Simulation summary

The reaction Si-H* + Si3H8 → Si-SiH2(SiH3)* + SiH4 on Si(110) slab with one H adsorbed on each Si atom of the top layer (surface cell area 1.25 nm²) was studied in r2SCAN+rVV10, where its dTS(H–Si) of the bond formed in the reaction equals 1.91 angstrom, its Si-Si separation at the saddle point (bond formed in the reaction) equals 2.52 angstrom, its Si–H separation at the saddle point for the bond that breaks equals 1.89 angstrom, its transition-state distance of the cleaved Si-Si bond equals 2.46 angstrom and its lower bound on the imaginary frequency of the transition state equals 809 cm^-1.